Calculated properties

crystal & symmetry & case & theory & remark & result \\
\hline
CaAl$_{2}$Te$_{4}$ & P4/nbm & aluminum self-interstitial & r2SCAN+rVV10 with HSE06 band edges & further charges may be stable & transition level ε(2+/1+) measured from the VBM 0.28 eV; transition level ε(2+/1+) measured down from the CBM 1.70 eV; transition level ε(1+/0) measured from the VBM 1.95 eV; transition level ε(1+/0) measured down from the CBM 0.03 eV \\
BaPt$_{2}$S$_{3}$ & P4$_{1}$2$_{1}$2 & lanthanum incorporated on the barium sublattice & DD-RSH-CAM & - & transition level ε(1+/0) measured from the VBM 2.44 eV; transition level ε(1+/0) measured down from the CBM 0.05 eV \\
Cs$_{2}$TeO$_{4}$ & Pnma & (001) facet, top layer O, then CsTeO, from the bulk band edges & r2SCAN & - & E$_{vac}$ − E$_{VBM}$ 7.2 eV \\
BaZnOS & Cmcm & (001) facet, top layer half a plane of BaZnS, then O & r2SCAN & - & tensile surface stress τ averaged over in-plane directions 0.7 N/m \\
Sr$_{3}$Ta$_{2}$O$_{8}$ & C2/c & - & r2SCAN & - & formation energy from the elements -3.2 eV per atom \\
Sr$_{2}$TeF$_{2}$ & I4/mmm & tellurium self-interstitial & r2SCAN with HSE06 band edges & further charges may be stable & transition level ε(1-/2-) measured from the VBM 2.92 eV; transition level ε(1-/2-) measured down from the CBM 0.20 eV \\
TlNbOBr$_{4}$ & C2 & neutral vacant thallium site, Tl-rich regime & r2SCAN+rVV10 & - & E$_{f}$ (unrelaxed) 2.73 eV \\
Y2FeAl4Ge2 & I4/mmm & (103) surface, ending in Y over Al & r2SCAN & - & sphere-integrated magnetic moment of the topmost iron atoms 1.71 Bohr magnetons \\
Ba2V3O9 & P21 & - & r2SCAN & - & net spin moment 0.0 μ_B/atom \\
SrMnF$_{4}$ & I4$_{1}$/a & (001) facet, top layer 2 F, then SrMn & r2SCAN+U & - & change in distance of the outermost F atoms from the slab midplane on relaxation -0.12 angstrom \\
spinel MgSc$_{2}$Se$_{4}$ & Fd$\bar{3}$m & (111) facet, top layer half a plane of Sc, then Mg, from the bulk band edges & r2SCAN & - & E$_{vac}$ − E$_{VBM}$ 5.4 eV \\
CaFe2Si4O12 & C2 & (11-1) surface, ending in Ca0.5O (out of CaO) over Si, from the bulk band edges & HSE06 & - & CBM depth below vacuum 4.1 eV \\
ordered Mg$_{0.5}$Cd$_{0.5}$Te & P$\bar{4}$m2 & (100) facet, top layer half a plane of CdTe, then MgTe & r2SCAN+rVV10 & - & change in distance of the outermost Cd atoms from the slab midplane on relaxation -0.65 angstrom; change in distance of the outermost Te atoms from the slab midplane on relaxation 0.17 angstrom \\
Hf5CuPb3 & P63/mcm & Cu and Pb on each other's sites, charge: 0 & r2SCAN & - & formation energy of a close antisite pair 1.25 eV \\
Ba$_{2}$Au$_{3}$ & Cmcm & (021) facet, top layer BaAu, then Au & r2SCAN & - & surface energy γ 0.7 J/m2 \\
Ca4P6O19 & P-1 & Y on Ca's site, site 2i at 0.1 0.65 0.33, in the growth that favours it most & r2SCAN with HSE06 band edges & - & formation energy for E$_{F}$ in the middle of the band gap 0.49 eV \\
ordered Mg$_{0.5}$Zn$_{0.5}$S & Pna2$_{1}$ & (010) facet, top layer MgZnS$_{2}$, then MgZnS$_{2}$, pattern: 1 of 2 that end so, from the bulk band edges & r2SCAN & - & E$_{vac}$ − E$_{VBM}$ 6.6 eV \\
W7MoSe16 & P-6m2 & Re on W's site, site 3k at 0.83 0.17 0.5, in the growth that favours it most & r2SCAN+rVV10 with HSE06 band edges & - & formation energy E$_{f}$ of the defect with charge +1 for a Fermi level at the top of the valence band 0.03 eV; formation energy E$_{f}$ of the defect with charge 0 for a Fermi level at the top of the valence band 0.97 eV; formation energy E$_{f}$ of the defect with charge -1 for a Fermi level at the top of the valence band 2.34 eV \\
Zr$_{6}$NiAl$_{2}$ & P$\bar{6}$2m & (0001) facet, top layer Zr$_{3}$Ni, then Zr$_{3}$Al$_{2}$ and, on the other side, top layer Zr$_{3}$Al$_{2}$, then Zr$_{3}$Ni & r2SCAN & - & average surface energy of the two slab faces 1.88 J/m2; mean tensile surface stress τ (in-plane average) 1.8 N/m \\
(V$_{0.625}$Ga$_{0.375}$)$_{2}$O$_{3}$ & C2/c & random-alloy phase & r2SCAN+U & - & average V–O nearest-neighbor distance 2.03 angstrom; average Ga–O nearest-neighbor distance 2.01 angstrom \\
CuGaSeS & Cc & (110) facet, top layer Cu, then Se and Cu, from the bulk band edges & HSE06 & - & E$_{vac}$ − E$_{VBM}$ 5.7 eV \\
HoNiGe$_{2}$ & Cmcm & (131) facet, top layer Ni, then Ge & r2SCAN & - & surface energy γ 1.1 J/m2 \\
SrPTe$_{3}$ & P2$_{1}$/c & hydrogen interstitial & r2SCAN+rVV10 with HSE06 band edges & - & transition level ε(1+/1-) measured from the VBM 0.97 eV; transition level ε(1+/1-) measured down from the CBM 0.88 eV \\
C$_{22}$H$_{18}$CuLu$_{2}$N$_{2}$O$_{18}$ & P$\bar{1}$ & (01$\bar{2}$) facet, top layer 2 H, then H (out of HO), half a plane of C, O (out of HO), O and C$_{3}$H, from the bulk band edges & HSE06 & - & CBM depth below vacuum 2.7 eV \\
Ag$_{2}$Te$_{4}$O$_{11}$ & P$\bar{1}$ & (001) facet, top layer half a plane of Te, then Ag, from the bulk band edges & r2SCAN & - & E$_{vac}$ − E$_{VBM}$ 6.0 eV \\
wurtzite ZnS & P6$_{3}$mc & hydrogen interstitial & r2SCAN with HSE06 band edges & - & zero-phonon line (ZPL) for electron capture at q = 0 1.72 eV; Franck–Condon shift for electron capture at charge 0 1.02 eV; average phonon energy for electron capture in charge state 0 23 meV; Huang–Rhys factor S (lower bound, electron capture, q = 0) 43.5; classical activation energy for non-radiative electron capture by a centre of charge 0 0.12 eV; emission maximum assuming radiative electron capture by a center of charge 0 0.71 eV \\
Ir$_{0.492}$Co$_{0.508}$ & Fm$\bar{3}$m & random-alloy phase & r2SCAN & - & formation energy from the elements 0.1 eV per atom \\
ordered Ga$_{0.75}$Al$_{0.25}$N & Pm & (011) facet, top layer GaAlN$_{2}$, then Ga$_{2}$N$_{2}$, from the bulk band edges & r2SCAN & - & E$_{vac}$ − E$_{VBM}$ 6.0 eV \\
Li4SrP2 & R-3m & interstitial P, in the growth that favours it most & r2SCAN with HSE06 band edges & further charges may be stable & formation energy for E$_{F}$ in the middle of the band gap 1.53 eV \\
Ba4Cu3Ge20 & Pm-3n & (100) surface, ending in half a plane of Ge over Ba3Cu2Ge4 & r2SCAN & - & WF 3.8 eV \\
ErBi$_{2}$O$_{4}$Cl & P4/mmm & magnesium incorporated on the erbium sublattice, growth conditions most conducive to defect formation & r2SCAN with HSE06 band edges & - & formation energy for E$_{F}$ in the middle of the band gap 1.20 eV \\
Y$_{0.933}$Ru$_{0.067}$N & Fm$\bar{3}$m & random-alloy phase & r2SCAN & - & average Y–N nearest-neighbor distance 2.43 angstrom; average Ru–N nearest-neighbor distance 2.34 angstrom \\